Calculated properties

Crystal & Space group & Case & Theory & Remark & Result \\
\hline
isolated neutral B–Mn atom pair & - & lowest potential curve found, separated-atom asymptote set to zero & scalar-relativistic ωB97M-V & not checked against measurements & E$_{int}$ at R = 0.8 Å 51.83 eV; E$_{int}$ at R = 0.9 Å 29.86 eV; E$_{int}$ at R = 1 Å 16.87 eV; E$_{int}$ at R = 1.1 Å 9.370 eV; E$_{int}$ at R = 1.2 Å 4.983 eV; E$_{int}$ at R = 1.3 Å 2.432 eV \\
Rh & Fm-3m & 1/2⟨110⟩ 60° dislocation, Burgers vector 1/2⟨110⟩, line along ⟨110⟩, glide plane (111), dipole array with cores 24 Å apart & PBEsol & not checked against measurements & line energy of the dislocation, sum of core energy and elastic strain energy 1.513 eV/Å; Kb²/4π 0.763 eV/Å; excess volume per unit length of dislocation line 2.6 Å³/Å \\
a-GaZnO (Ga:Zn = 1:2) & - & O atom (of a hydroxyl; neighbours Zn at 1.97 Å (which has 4 O), Zn at 2.01 Å (5 O), Zn at 2.05 Å (4 O); H at 0.980 Å; 0.98 Å from the defect) at interstitial H (charge +1; as a hydroxyl; nearest metals Zn at 2.3 Å, Zn at 2.4 Å, Ga at 2.5 Å, Zn at 2.5 Å and Zn at 2.6 Å) & LAK on r2SCAN geometries & such values missed their lab check; a learned potential made the glass & nuclear quadrupole coupling constant C_Q of ¹⁷O -5.42 MHz; η (EFG) 0.12 \\
amorphous InGaZnO$_4$ with a low mass density of 5.24 g cm⁻³ & - & O atom (neighbours Ga at 1.83 Å (which has 4 O), Ga at 1.83 Å (4 O), Zn at 2.03 Å (4 O)), pristine structure from quench run 4, 1 eV line broadening, absolute energy scale set by the measured peak of ZnO & r2SCAN with half a core hole & not checked against measurements; a learned potential made the glass & oxygen K-edge photoabsorption cross section at peak 1 of 2 1.20 Mb; oxygen K-edge photoabsorption cross section at peak 2 of 2 1.04 Mb \\
NH$_2$⁺ formation by elimination of neutral Sc(NH$_2$)$_2$ from gas-phase Sc(NH$_2$)$_3$⁺ & - & - & ωB97M-V//ωB97X-D3(BJ) & not checked against measurements & energy of dissociation at 0 K 7.11 eV \\
Co(CO)$_3$(NO) precursor or reactant on an unpassivated cubic TaN (100) surface, distorted & - & molecular adsorbate, areal density 0.65 nm⁻² & rev-vdW-DF2 & the same calculation in r2SCAN+rVV10 missed its lab check; distant slab atoms move, so it may depend on the cell's size; the thin slab distorts; the surface is metastable, as it has a lower form & E$_{ads}$ (negative for stable adsorption) -3.65 eV \\
isolated neutral Cu–Ta atom pair & - & lowest potential curve found, separated-atom asymptote set to zero & scalar-relativistic ωB97M-V & not checked against measurements; lacks spin-orbit coupling, which matters here & E$_{int}$ at R = 1 Å 144.0 eV; E$_{int}$ at R = 1.1 Å 87.88 eV; E$_{int}$ at R = 1.2 Å 53.98 eV; E$_{int}$ at R = 1.3 Å 33.38 eV; E$_{int}$ at R = 1.4 Å 20.79 eV; E$_{int}$ at R = 1.5 Å 12.97 eV \\
Si(100)-(2×1):H with one H on each dimer atom & - & etch step (*Si)2Si(OH)2 + HF(g) → (*Si)SiF(OH)2 + *SiH (HF breaking the Si-Si back bond; once the site has reacted with 1 H2O), 1.18 nm² slab cell & transition-state theory on ωB97M-V//r2SCAN+rVV10 with a CCSD(T) cluster correction & r2SCAN+rVV10 missed its lab check on barriers & base-10 logarithm of the forward rate per unoccupied site in s⁻¹, from the gas at 1 Torr, 25 °C -19.8; base-10 logarithm of the forward rate per unoccupied site in s⁻¹, from the gas at 1 Torr, 250 °C -10.2; base-10 logarithm of the forward rate per unoccupied site in s⁻¹, from the gas at 1 Torr, 600 °C -5.1; lg(k/s⁻¹) at 25 °C, reactant already adsorbed -15.5; lg(k/s⁻¹) at 250 °C, reactant already adsorbed -3.5; lg(k/s⁻¹) at 600 °C, reactant already adsorbed 2.9 \\
clean (10$\bar{1}$0)-oriented GaN surface & - & Cl atom (in ClMoO2; bonded to Mo, and to Ga of the surface) of the adsorbed product of the step MoO2Cl2 → MoO2Cl* + Cl*, 1.01 nm⁻² coverage & r2SCAN ΔSCF on r2SCAN+rVV10 geometries & its lab check passed, but had no case like this; the product may have lower forms & BE(Cl 2p3/2) relative to E$_{vac}$ of the surface prior to adsorption (single-line experimental calibration) 204.01 eV \\
β-Si$_3$N$_4$(0001) surface with OH and NH densities of 6.0 and 6.0 nm⁻², respectively & - & reaction C4H12NSi* + H2O → C4H13NOSi + H* at a full inhibitor layer of bis(dimethylamino)dimethylsilane (bound by SiMe2(NMe2)2 + H* → SiC4H12N* + C2H7N; 2.0 per nm²), in-plane cell area 1.50 nm² & r2SCAN+rVV10 & the slab has a lower form & TS imaginary frequency (lower bound) 356 cm⁻¹; zero-point energy difference between the transition state and the separated reactants 0.05 eV \\
isolated neutral Se–Cd atom pair & - & spin treatment: unrestricted, state: lowest found & scalar-relativistic r2SCAN & - & twice the total spin projection (2S_z) at 1 Å 0.00; twice the total spin projection (2S_z) at 1.1 Å 0.00; twice the total spin projection (2S_z) at 1.2 Å 0.00; twice the total spin projection (2S_z) at 1.3 Å 0.00; twice the total spin projection (2S_z) at 1.4 Å 0.00; twice the total spin projection (2S_z) at 1.5 Å 0.00 \\
amorphous HfO2 with 6.7 OH per nm² & - & reaction O-H* + Ru(tmm)(CO)3 → O-Ru(CO)3(tmm·H)* (Ru(tmm)(CO)3 = tricarbonyl(trimethylenemethane)ruthenium) at a full inhibitor layer of aniline (bound by aniline + OH* → C6H6N* + H2O; 4.2 per nm²), less one molecule per cell,, 1.19 nm² cell, gas at 10 Pa & transition-state theory on rev-vdW-DF2//r2SCAN+rVV10 & not checked against measurements; one patch of a glass that a learned potential made; the product can fall back, so it assumes a further step that takes 1 s; with estimated vibrations & log10 of the site-normalised net rate (s⁻¹) at 150 °C, parallel reactions not considered -34.8; log10 of the site-normalised net rate (s⁻¹) at 250 °C, parallel reactions not considered -29.9; log10 of the site-normalised net rate (s⁻¹) at 350 °C, parallel reactions not considered -27.4 \\
isolated neutral Se–Ru atom pair & - & lowest-energy electronic state found & scalar-relativistic r2SCAN & - & excitation energy from the lowest to the next electron configuration found at 0.3 Å 0.16 eV; excitation energy from the lowest to the next electron configuration found at 0.5 Å 0.18 eV; excitation energy from the lowest to the next electron configuration found at 0.6 Å 0.88 eV; excitation energy from the lowest to the next electron configuration found at 0.7 Å 0.87 eV; excitation energy from the lowest to the next electron configuration found at 0.8 Å 0.62 eV; excitation energy from the lowest to the next electron configuration found at 0.9 Å 0.39 eV \\
wurtzite AlN with Ce replacing Al at the 180° domain wall on (11$\bar{2}$0) & - & armchair polarity-inversion boundary, defect charge +1, one per 107 Å² of interface, migration without kinks or bulging & HSE06 on r2SCAN+rVV10 geometries & not checked against measurements; uncorrected for its images' field, which can attract the wall & migration barrier for the domain-wall step through the defect, easier direction 1.561 eV; activation energy of the single wall step that crosses the defect, taken in the harder direction 1.561 eV; overall barrier to wall passage through the defect, lower-barrier direction 2.092 eV; ΔE$_{barrier}$ for the DW to pass the defect, overall, harder direction 2.131 eV \\
the first intermediate in the aqueous cleavage of the Si-O bond of Si(OSiH3)F2-OSiH3 (a cluster model of SiO2) by HF with H3O⁺ & - & 3 further explicit waters, etchant at 1 mol/L, its parts already together, associative path; at this point: adduct & ωB97M-V/SMD//B3LYP-D4 & - & bond order (Wiberg) of the Si–O linkage to the departing fragment 0.64; IAO net charge q(Si) of the central atom 2.00 e; IAO partial charge of the leaving oxygen atom -0.98 e \\
α-cristobalite SiO$_2$(101) surface with a single-silanol density of 4.9 nm⁻² & - & reaction O-Hf(NEt2)3* → O-HfH(NEt2)2* + EtN=CHMe (β-hydride elimination; following O-H* + Hf(NEt2)4 → O-Hf(NEt2)3* + HNEt2; the grafted Hf is bonded to one O and one OH of the surface), in-plane supercell area 1.63 nm² & r2SCAN+rVV10 & not checked against measurements & barrier height 1.86 eV \\
the gas-phase dissociative ionization e⁻ + GeF4(PMe3) → GeF3(PMe3)⁺ (as loosely held pieces) + F + 2 e⁻ & - & - & ωB97M-V//ωB97X-D3(BJ) & not checked against measurements & 0 K thermochemical threshold energy 10.26 eV \\
Al(CH$_3$CH(CH$_2$)CH$_3$)F$_2$/Al$_3$Ti(110) (Al-terminated) & - & - & rev-vdW-DF2 & - & adsorption-induced change in zero-point energy -0.01 eV; net charge of the adsorbed species by Bader analysis -1.04 e; ΔΦ upon adsorption (1 adsorbate per 1.4 nm²) 0.12 eV; harmonic ν$_{max}$ of the adsorbate 2994 cm⁻¹ \\
transition state of the gas-phase reaction Hf(MeCp)2(CH3)2 + Si(OH)(NH2)3 → Hf(OSi(NH2)3)(MeCp)(CH3)2 + MeCpH & - & singlet path; second reactant: a molecular model of a silanol on nitride; surface modeled: silicon nitride; MeCpH: 1-methylcyclopentadiene & ωB97X-D3(BJ) & - & distance between the Hf and C atoms of the bond being broken 2.66 Å; Mayer bond order for the Hf-C bond being cleaved 0.64; distance between the H and O atoms of the bond being broken 1.24 Å; Mayer bond order for the H-O bond being cleaved 0.36; length of the forming Hf–O bond 2.12 Å; forming-bond Hf-O Mayer BO 0.56 \\
anatase titanium dioxide & - & substitutional aluminum on the titanium site (Al$_{Ti}$), charge 0, spin 1/2, about Cs symmetry, nucleus: O with 3 Ti at 1.92 to 2.00 Å, 2.72 Å from the atom with the most spin, mean of 2 alike & HSE06 & a lower, rearranged state exists & N$_p$↑ − N$_p$↓ in the atom's PAW sphere 0.033 electrons \\
monoclinic (P21/c) ZrO2 with Ce on 3.12% of the cation sites & - & stress-free, one quasi-random Zr31CeO64 cell & PBEsol & not checked against measurements & total energy relative to the ferroelectric orthorhombic phase (Pca21) -46.3 meV per formula unit \\
SiGe (F-43m) with Sb on 0.926% of the Ge sites (2.2×10²⁰ cm⁻³) & - & ordered alloy, periodic array of neutral dopants, at the undoped r2SCAN lattice, no spin-orbit coupling & LAK on r2SCAN geometries & not checked against measurements & number of free electrons per dopant atom 1 \\
the gas-phase reaction Rh(C2H4)2Cp → Rh(C2H4)2 + Cp & - & - & a collision-limit estimate on PBE0-D3(BJ) with Lindemann falloff & not checked against measurements & log10 of an upper bound on the rate constant in s⁻¹ at 300 °C, in 100 Pa of N$_2$ -10.1 \\
amorphous Si2N2O with 1.7 NH2, 3.4 OH and 3.4 NH per nm² & - & reaction O-H* + SiH3Me → O-SiH2Me* + H2 (SiH3Me = methylsilane), 1.18 nm² cell & optB88-vdW//r2SCAN+rVV10 & r2SCAN+rVV10 missed its lab check on barriers; its edge-sharing tetrahedra may be unusually reactive; one patch of a glass that a learned potential made; the slab has a lower form & activation energy from the adsorbed state 1.40 eV; ΔE‡ relative to the separated reactants 0.92 eV \\
substitutional Cu at a top-layer Ni site of the Ni-terminated δ-Ni$_2$Si(100) surface & - & axes chosen so that b < a < c & rev-vdW-DF2 & this method missed its lab check on pure metals & segregation energy relative to the equivalent site 4.4 Å below the surface (negative if this site is favored) -0.58 eV \\
the gas-phase dissociative ionization e⁻ + BH3(CO) → BH3⁺ + CO + 2 e⁻ & - & - & CCSD(T)//ωB97X-D3(BJ) & not checked against measurements & 0 K thermochemical threshold energy 12.93 eV \\
gaseous ZnCl(StBu)⁻ & - & doublet, anion of: (tert-butanethiolato)chlorozinc & ωB97X-D3(BJ) & - & Hirshfeld charge on Zn 0.01 e; Hirshfeld charge on Cl -0.47 e; Hirshfeld charge on the tert-butanethiolato ligand -0.54 e; unpaired spin population on zinc from Hirshfeld analysis 0.79; unpaired spin population on chlorine from Hirshfeld analysis 0.08; Hirshfeld spin population on the tert-butanethiolato ligand 0.13 \\
reaction HF + Si(NH$_2$)$_3$(CH$_2$SiH$_3$) → SiH$_3$(CH$_3$) + SiF(NH$_2$)$_3$ in aqueous solution & - & undissociated solutes at 1 mol L⁻¹ in pure water, no explicit solvent molecules & DLPNO-CCSD(T)/CBS//B3LYP-D4 plus ωB97M-V/SMD solvation & checked against only a few measurements; the continuum hydrates HF too weakly & ΔG at 25 °C -145.9 kJ/mol \\
In-Ga-Zn oxide (amorphous, 2:1:2 metal atomic ratio) & - & O atom (bonded to 1 In and 3 Ga; 3.56 Å from the defect) at interstitial H (charge +1; as a hydroxyl; nearest metals Ga at 2.4 Å, In at 2.4 Å, In at 2.7 Å, Zn at 2.8 Å and Zn at 3.0 Å) & HSE06 on r2SCAN geometries & such values missed their lab check; a learned potential made the glass & nuclear quadrupole coupling constant C_Q of ¹⁷O 3.18 MHz \\
zinc-blende GeSi & F$\bar{4}$3m & substitutional palladium on the silicon site (Pd$_{Si}$), chemically ordered alloy, total spin moment of 1 μ_B in the -1 charge state and 0 μ_B in the -2 charge state & HSE06 & the spin is unsure; such barriers missed their lab check, and real ones can be far lower & classical electron trapping barrier from configuration-coordinate potential energy curves, defect charge -1 before capture 0.02 eV; Marcus electron-capture barrier, q = -1 0.02 eV; activation barrier for capture of a hole at charge -2, Marcus model 1.48 eV \\
WOF$_4$* → WF$_4$* + O* on W(110) & - & - & harmonic transition-state theory on r2SCAN+rVV10//rev-vdW-DF2 & the same calculation in rev-vdW-DF2 missed its lab check on barriers & 200 °C forward rate constant, log10(k/s⁻¹) 11.6; 300 °C forward rate constant, log10(k/s⁻¹) 11.7; 400 °C forward rate constant, log10(k/s⁻¹) 11.8; log10 of the reverse rate constant in s⁻¹ at 300 °C, per site at unit coverages 1.9; log10 of the fraction of gas-phase collisions with the surface that lead to reaction at 300 °C 0.0 \\
slab model of the orthorhombic Pca21 Hf$_{0.5}$Zr$_{0.5}$O$_2$ (101) surface (free-standing, 8 cation layers) & - & polar axis c, Hf and Zr in alternate planes, at +3% biaxial strain, with 1 × (OH⁻ added on the positive face and H⁺ added on the negative face) per 39 Å² cell & one-shot HSE06 on r2SCAN+rVV10 orbitals and geometries & not checked against measurements; sensitive to the arrangement of H; the k-mesh can miss a band edge & χ (bulk CBM, P⁺ surface) 2.56 eV; electron affinity (EA) based on the bulk conduction band edge, on the face with negative polarisation charge 0.89 eV \\